| Formula | Space group | Case | Theory | Result |
|---|---|---|---|---|
| Te2SO7 | Pmn21 | (100) surface, ending in O over Te, from the bulk band edges | HSE06 hybrid DFT | CBM depth below vacuum 3.20 eV |
| Ge4TeSe3 | R3m | neutral Ge vacancy, site 3a at 0 0 0, Ge-rich | r2SCAN+rVV10 | defect formation energy (no ionic relaxation) 0.20 eV; change in total magnetic moment 0.0 Bohr magnetons |